First-principles data

PBEsol gives orthorhombic InGaAsSb (Pmm2, #25) a V/N of 28 Å³ per atom. PBE predicts that rhombohedral BiVO₃ (R3m, #160) has a V/N of 13 Å³ per atom. PBEsol predicts that ScAlN2 (Pna21) (-1.5% biaxial strain in the (100) plane) (remark: doubtful) has an electron effective mass m* of 1.03 m0. PBE+D3(BJ) predicts that hexagonal GaVTe₄ (P6̄m2, #187) (lattice fixed to that of AlVTe₄) has an average nearest-neighbor distance ⟨d_NN⟩ of 2.755 Å and an average distance from the Ga site to its 6 nearest neighbors of 2.808 Å. LDA predicts that TaTi3Si4 (Pmmm) (-2.4% biaxial strain in the (100) plane) has a D(E) averaged from about 0.2 eV below to about 0.2 eV above E_F of 0.594 states/eV per atom, a total energy per atom referenced to zero strain of 11.76 meV per atom and a half-trace of the in-plane stress tensor (compression negative) of -5.376 GPa. PET-OMat-S (machine-learned potential) gives rock-salt lanthanum monotelluride a ΔE_f of -1.6 eV/atom. Experiment gives it a formation enthalpy of -279.2 kJ/mol (298 K, Knudsen effusion mass spectrometry). r2SCAN predicts that L12 Ni3Fe (Pm-3m) (-4.5% biaxial strain in the (001) plane) has a magnetic moment of 1.3 Bohr magnetons per atom. In experiments on unstrained Fe0.25Ni0.75 (Pm-3m), the saturation moment per atom is 1.22 μB (single crystal, 300 K, atomically ordered, volume magnetization). PBE predicts that hexagonal NbCrSi (P6̄2m, #189) has a D(E) averaged from about 0.2 eV below to about 0.2 eV above E_F of 0.553 states/eV per atom.